According to HISS, a (1 0 0)-oriented CaCl2-type platinum(IV) oxide surface (8.9 Å thick film) has a CBM depth below vacuum of 6.98 eV.

At the LDA level, the (110) surface of Ag2In2GeO6 (C2/m) (9.4 Å film) shows a CBM depth below vacuum of 4.64 eV.

At the AM05 level, a (1 0 0)-oriented monoclinic ordered TlBr0.8I0.2 surface (C2/m, monoclinic) (6.8 Å thick film) shows a CBM depth below vacuum of 2.96 eV.

At the r²SCAN level, the (100) surface of BiPO4 (Cmcm) (3.5 Å film) shows a CBM depth below vacuum of 3.89 eV.

According to TM, a (0 1 0)-oriented monoclinic LaTaN2O surface (P2_1/m, monoclinic) (5.8 Å thick film) has a CBM depth below vacuum of 2.03 eV.

At the HSEsol level, a (100) film of BiAlO3 (ca. 8 Å thick, in the ordered crystal's own setting) shows a CBM depth below vacuum of 2.78 eV.

According to vdW-DF3-opt2, a sheet of ScSe2 (P-1) (1 layer) has a CBM depth below vacuum of 4.58 eV.

At the r2SCAN+D4 level, a (11-20) slab of rhombohedral NaHS (sodium bisulfide) (R3m, rhombohedral) (6.6 Å thick film) shows a CBM depth below vacuum of 1.83 eV.

At the MS1 level, a sheet of orthorhombic GeSSe (Pmm2, orthorhombic) (2-layer slab) (remark: doubtful) shows a CBM depth below vacuum of 3.86 eV.

At the PBEsol level, the (11-20) surface of MgZn2P2 (P-3m1) (9.8 Å film) shows a CBM depth below vacuum of 4.04 eV.

According to SOGGA, a (1 0 1)-oriented tetragonal Cu2ZnCl4 surface (I-42m, tetragonal) (14.2 Å thick film) has a CBM depth below vacuum of 3.94 eV.

According to PBEsol, a (1 0 0)-oriented tetragonal Pb4SnS5 surface (I4/m, tetragonal) (9.3 Å thick film) (remark: doubtful: the cells may differ in a second way, such as a distortion that only some of them made, so their differences needn't come from the stated change) has a CBM depth below vacuum of 3.61 eV.

According to HSE06, a (0 1 0)-oriented monoclinic K2CdSbH surface (P2_1/m, monoclinic) (9.6 Å thick film) has a CBM depth below vacuum of 1.76 eV.

According to PBEsol, a (0 0 1)-oriented α-gallium(II) bromide surface (5.0 Å thick film) has a CBM depth below vacuum of 3.48 eV.

According to r2SCAN+D3(BJ)-ATM, a neutral O-site vacancy (V_O) in a sheet of ZrP2O6F2 (33-site supercell) (remark: doubtful) has a CBM depth below vacuum of 3.61 eV.

At the HSE06 level, a (11-20)-oriented rhombohedral CaLa2ZrO6 surface (R-3, rhombohedral) (6.0 Å thick film) shows a CBM depth below vacuum of 1.51 eV.

According to optPBE-vdW, a (0 1 0)-oriented monoclinic ordered Cd0.2Zn0.8S0.4Te0.6 surface (Cm, monoclinic) (4.2 Å thick film) has a CBM depth below vacuum of 3.48 eV.

According to HLE16, the (110) surface of Ga2SnTe (I-42d) (8.7 Å film) has a CBM depth below vacuum of 4.49 eV.

At the PBEsol+D3(BJ) level, a sheet of monoclinic ordered Sn0.5Ge0.5S0.75Se1.25 (Pm, monoclinic) (2-layer slab) (remark: doubtful) shows a CBM depth below vacuum of 5.73 eV.

At the vdW-DF-C09 level, a sheet of rhombohedral ordered GaSe0.5S0.5 (R3m, rhombohedral) (2-layer slab) (remark: doubtful) shows a CBM depth below vacuum of 3.67 eV.

At the HSEsol+SOC level, a (1 0 0)-oriented monoclinic ordered PbS0.6Se0.4 surface (C2/m, monoclinic) (12.2 Å thick film) shows a CBM depth below vacuum of 4.17 eV.

At the HSE12 level, the (100) surface of SnTaO3 (C2) (7.7 Å film) shows a CBM depth below vacuum of 4.88 eV.

According to HSE03, a (1 1 0)-oriented orthorhombic Cs2PdS2 surface (Cmc2_1, orthorhombic) (10.6 Å thick film) has a CBM depth below vacuum of 1.15 eV.

According to LDA, the (100) surface of In4AlPAs4 (I-4m2) (6.3 Å film) has a CBM depth below vacuum of 4.85 eV.

According to HSE06, a (0 1 0)-oriented orthorhombic TlHgCl3 surface (Pnma, orthorhombic) (4.3 Å thick film) has a CBM depth below vacuum of 3.44 eV.

At the LDA level, a (11-20) film of CdInSbSe (ca. 9 Å thick, in the ordered crystal's own setting) shows a CBM depth below vacuum of 4.15 eV.

At the HISS+SOC level, a (1 1 0)-oriented triclinic RbSb2Se4 surface (P-1, triclinic) (10.6 Å thick film) shows a CBM depth below vacuum of 2.99 eV.

According to vdW-DF-C09, the (11-20) surface of Ba2AuCuAs2 (P-6m2) (4.4 Å film) has a CBM depth below vacuum of 1.89 eV.

According to HSE12, a (0 1 0)-oriented monoclinic Cs2BaCd2Te4 surface (C2/m, monoclinic) (4.7 Å thick film) has a CBM depth below vacuum of 1.90 eV.

According to r²SCAN, a (1 1 0)-oriented tetragonal ordered CdS0.5Se0.5 surface (I-42d, tetragonal) (4.2 Å thick film) has a CBM depth below vacuum of 3.71 eV.

According to r²SCAN, a (1 1 0)-oriented orthorhombic Bi3SbS6 surface (Cmc2_1, orthorhombic) (8.5 Å thick film) has a CBM depth below vacuum of 3.91 eV.

According to LDA, a sheet of monoclinic Ti2TeSe6 (C2/m, monoclinic) (3-layer slab) has a CBM depth below vacuum of 5.50 eV.